- GaGeSbSe, Al replacing Ge (Al_Ge) in a sheet, 1 in 9: DFT-r2SCAN calculated largest eigenvalue gap in the neighborhood of the Fermi level 0.841 eV, calculated E_LUMO − E_HOMO 0.000 eV
- VMn2Se3 [Pm], Cr substituting for Mn (8-fold site), 1 in 8: DFT-HSE06 calculated largest eigenvalue gap in the neighborhood of the Fermi level 0.587 eV, calculated E_LUMO − E_HOMO 0.587 eV, total magnetization of the cell 1 μ_B, maximum site-projected spin moment 4.129 μ_B
- Hg2ZnTe3 [I-4m2], P substituting for Te (next to 4 Hg), 1 in 15: DFT-HSE06 calculated largest eigenvalue gap in the neighborhood of the Fermi level 0.565 eV, calculated E_LUMO − E_HOMO 0.000 eV
- AgCr2H4O10Sc [P-1], Mo replacing Cr (Mo_Cr), 1 in 6: DFT-r2SCAN calculated largest eigenvalue gap in the neighborhood of the Fermi level 1.726 eV, calculated E_LUMO − E_HOMO 1.726 eV
- IO6RbSr2 [R-3], S replacing I (S_I), 1 in 4: DD-r2SCANH calculated largest eigenvalue gap in the neighborhood of the Fermi level 3.006 eV, calculated E_LUMO − E_HOMO 2.575 eV, total magnetization of the cell 1 μ_B, maximum site-projected spin moment 0.172 μ_B
- HgSe2Te, S replacing Se (S_Se) in a sheet, 1 in 24: HSE12 calculated largest eigenvalue gap in the neighborhood of the Fermi level 2.462 eV, calculated E_LUMO − E_HOMO 2.462 eV
- Cd2MgTe6Zn3 [Pmm2], neutral Zn monovacancy (V_Zn) (site 2 of 3), 24-atom cell: AK13 (remark: doubtful) calculated largest eigenvalue gap in the neighborhood of the Fermi level 1.893 eV
- Na3PoF [Pm-3m]: HISS calculated largest eigenvalue gap in the neighborhood of the Fermi level 2.631 eV, calculated E_LUMO − E_HOMO 2.631 eV
- ordered Mg0.5Hg0.5S [Pmc2_1]: BEEF-vdW calculated largest eigenvalue gap in the neighborhood of the Fermi level 1.380 eV, calculated E_LUMO − E_HOMO 1.380 eV
- MgScInS4 [Imma], Te substituting for S (next to 1 In, 1 Mg and 2 Sc), 1 in 16: DFT-HSE06 calculated largest eigenvalue gap in the neighborhood of the Fermi level 1.205 eV, calculated E_LUMO − E_HOMO 1.205 eV
- BeP2 [C2/c], In replacing P (In_P) (site 2 of 5), 1 in 32: DFT-r2SCAN calculated largest eigenvalue gap in the neighborhood of the Fermi level 0.324 eV, calculated E_LUMO − E_HOMO 0.324 eV
- Ag2S3SnTeZn [P1]: DFT-r2SCAN calculated largest eigenvalue gap in the neighborhood of the Fermi level 0.338 eV, calculated E_LUMO − E_HOMO 0.338 eV